Task: estimate the r2SCAN+rVV10 result for a top Zr atom (originally bonded to 6 O) carrying 2 dmae (the surface has 2 H on its O atoms; dmae = 2-dimethylaminoethoxide) on bare m-ZrO$_{2}$(-111) surface (1.33 nm² cell) (remark: a state may be metastable; crowded by its periodic images).
Answer: Zr Bader charge 2.71 e, net Bader charge of all ligands -1.28 e, Δz of the Zr atom (positive outward) 0.11 Å, shortest Zr-surface bond distance, d$_{min}$ 2.10 Å and remaining surface coordination of the Zr atom, ligands excluded 5

Q: What does r2SCAN+rVV10 give for a top Zr atom (originally bonded to 6 F) carrying 3 NMe2 (the surface has 3 F fewer) on β-ZrF4(-111) (1.80 nm² cell) (remark: a state may be metastable)?
A: The Zr Bader charge is 2.51 e, the net Bader charge of all ligands is -1.45 e, the Δz of the Zr atom (positive outward) is 1.10 Å, the shortest Zr-surface bond distance, d$_{min}$ is 2.14 Å and the remaining surface coordination of the Zr atom, ligands excluded is 3.

Q: What does r2SCAN+rVV10 give for a top Zr atom (originally bonded to 6 F) carrying 4 Br (the surface has 4 F fewer) on a-ZrF$_{4}$ (1.39 nm² cell) (remark: a state may be metastable; one site of one small amorphous model)?
A: The Zr Bader charge is 2.52 e, the net Bader charge of all ligands is -2.17 e, the Δz of the Zr atom (positive outward) is 0.15 Å, the shortest Zr-surface bond distance, d$_{min}$ is 2.02 Å and the remaining surface coordination of the Zr atom, ligands excluded is 3.

Task: estimate the r2SCAN+rVV10 result for Zr on Al's site in Al2SbAs (space group P-4m2) (an ordered alloy).
Answer: net atomic charge of Zr from Bader analysis, defect charge state +1 1.69 e